Computed values

Calculations on Ir4PdPtNi2Si8 (space group Cm) with LAK yield a density of electronic states g(E) within roughly 0.4 eV on either side of the Fermi level of 0.234 states/eV per atom.

With r2SCAN, we obtain for a neutral Au monovacancy in Y3Au2 intermetallic (space group P4/mbm) (30-atom simulation cell) a density of electronic states g(E) within roughly 0.4 eV on either side of the Fermi level of 1.062 states/eV per atom.

With optB88-vdW, we obtain for a neutral Se vacancy (site 1 of 5) in Pt3SSe5 (space group P3m1) (36-atom cell) a density of electronic states g(E) within roughly 0.4 eV on either side of the Fermi level of 0.269 states/eV per atom.

Calculations on Co3Pt2Cu3 (space group P-4m2) with PBE yield a density of electronic states g(E) within roughly 0.4 eV on either side of the Fermi level of 1.040 states/eV per atom, a spin polarization around the Fermi energy of -66.02 % and a largest local magnetic moment (spin contribution) of 1.848 μB.

Calculations on W at the Zr position in rocksalt zirconium mononitride (sublattice concentration 1/16) with vdW-DF-cx (remark: doubtful) yield a density of electronic states g(E) within roughly 0.4 eV on either side of the Fermi level of 0.317 states/eV per atom.

With r2SCAN, we obtain for MgPdPt2N3F3 (space group Pm) a density of electronic states g(E) within roughly 0.4 eV on either side of the Fermi level of 0.337 states/eV per atom.

Calculations on neutral Al on the Rh site in B2 AlRh (space group Pm-3m) (32-atom simulation cell) with PBEsol (remark: doubtful) yield a density of electronic states g(E) within roughly 0.4 eV on either side of the Fermi level of 0.337 states/eV per atom.

Calculations on Zn substituting for Ga (3-fold site) in Ga3Al3N3As2P (space group P31m) (1 in 9) with r²SCAN+D4 yield a density of electronic states g(E) within roughly 0.4 eV on either side of the Fermi level of 0.123 states/eV per atom.